Calculated properties

[PET-OMat-S (machine-learned potential)] Ag3BiSe4 in I-42m: lowest q = 0 optical phonon frequency ν_opt (minus sign if imaginary) = 34.37 cm^-1
[HSE06] Ga4Hf5 in P63/mcm: lowest q = 0 optical phonon frequency ν_opt (minus sign if imaginary) = 24.37 cm^-1
[PET-OMAD-S (machine-learned potential)] In5Al2N3P4 in R3m: lowest q = 0 optical phonon frequency ν_opt (minus sign if imaginary) = 32.81 cm^-1
[PET-OMat-S (machine-learned potential)] TaWMo2Co12 in P-6m2: lowest q = 0 optical phonon frequency ν_opt (minus sign if imaginary) = 100.7 cm^-1